DFT results

## KCmO2 (R-3m)
r²SCAN shifted to the HSE06 gap results
real part of the refractive index at 589 nm with the electric field perpendicular to c: 2.02
c-axis refractive index at 589 nm: 1.89

## Sr2Ir2ZnGa (#72), recoil-free γ-ray resonance absorption by iridium-193
r²SCAN results
Ir Mössbauer isomer shift with respect to iridium metal: 1.21 mm/s